First-principles data

Within PBEsol, Ba2IrZnO6 (space group Fm-3m) is found to have a lattice constant a of 8.055 Å, a density of 7.986 g/cm³ and a mean distance to the nearest neighbour of 2.139 Å.

Within PBEsol, CoPtAl2 (space group P2_1) is found to have a lattice constant a of 4.714 Å, a lattice constant b of 4.750 Å, a lattice constant c of 4.725 Å, a density of 9.669 g/cm³ and a mean distance to the nearest neighbour of 2.430 Å.

ordered BaSn0.25Ge0.75O3 (space group P1) was studied in HSE06, where its lattice constant a equals 4.509 Å, its lattice constant b equals 5.880 Å, its lattice constant c equals 13.19 Å, its density equals 5.120 g/cm³, its mean distance to the nearest neighbour equals 1.949 Å and its shortest distance from Ge to its first shell of neighbours equals 1.714 Å.

Ru7Al3 (space group C2/m) (under 4 GPa) was studied in r2SCAN, where its lattice constant a equals 12.47 Å, its lattice constant b equals 4.297 Å, its lattice constant c equals 5.170 Å, its density equals 9.761 g/cm³, its mean distance to the nearest neighbour equals 2.540 Å and its shortest distance from Ru to its first shell of neighbours equals 2.518 Å.